Within HSE, Ag<sub>2</sub>ZnSiTe<sub>4</sub> (space group I-4) is found to have a calculated band-gap energy of 1.56 eV.
Within HSE, ordered Hf<sub>0.5</sub>Zr<sub>0.5</sub>TaSi (space group I4mm) is found to have a lowest optical phonon frequency at Γ (imaginary shown as negative) of 112.8 1/cm.
LaCuO2 (space group P63/mmc) was studied in HSE, where its lowest optical phonon frequency at Γ (imaginary shown as negative) equals 31.47 1/cm.
Ni<sub>5</sub>Sn (space group Cmmm) was studied in r²SCAN, where its V/N equals 11.8 Å^3/atom.
Ba<sub>4</sub>SrAu<sub>2</sub>O<sub>8</sub> (space group I4/mmm) was studied in GGA-PBEsol, where its calculated band-gap energy equals 1.19 eV.
Within GGA-PBEsol, HfAg<sub>2</sub> (space group P4/nmm) is found to have a lowest optical phonon frequency at Γ (imaginary shown as negative) of 67.38 1/cm.
Within GGA-PBEsol, ordered Hg<sub>0.4</sub>Zn<sub>0.6</sub>Se (space group R3m) is found to have a B<sub>0</sub> of 58 GPa.
Within vdW-DF3-opt2, CaHfPt2Sn (space group I-4m2) is found to have a near-Fermi-level density of states (DOS, window half-width ≈ 0.2 eV) of 0.621 states/eV per atom.
Within PET-OMAD-S (machine-learned potential), SrIrCuZn (space group R3m) is found to have a lowest optical phonon frequency at Γ (imaginary shown as negative) of 67.29 1/cm.
Within HISS, ReSSe (space group F-43m) is found to have a harmonic average of the effective mass of holes over crystal directions of 0.485 mₑ.
KCdYF<sub>6</sub> (space group P312) was studied in HSE, where its lowest optical phonon frequency at Γ (imaginary shown as negative) equals 63.70 1/cm.
Within r²SCAN, In3SbP3As (space group Amm2) is found to have a ΔH<sub>f</sub> of -0.14 eV atom⁻¹.
BaAg2PtAu (space group I4mm) was studied in GGA-PBEsol, where its lowest optical phonon frequency at Γ (imaginary shown as negative) equals 62.09 1/cm, its ab-plane electron-phonon resistivity at 300 K equals 15.65 micro-ohm cm, its phonon resistivity ρ<sub>ph</sub> parallel to c at T = 300 K equals 9.544 micro-ohm cm, its λ<sub>e</sub>-ph equals 0.211 and its electronic MFP λ<sub>e</sub> (T = 300 K) equals 15.80 nm.
Within AM05, Ti<sub>6</sub>ZnTe<sub>2</sub> (space group P-62m) is found to have a V/N of 17.4 Å^3/atom.
NbIr<sub>3</sub> (space group Pm-3m) was studied in PET-OMAD-S (machine-learned potential) (remark: without LO-TO splitting), where its highest phonon wavenumber at q = 0 (without LO–TO splitting) equals 164 1/cm.
CaZnSi (space group Imma) was studied in HSE, where its ΔH<sub>f</sub> equals -0.26 eV atom⁻¹.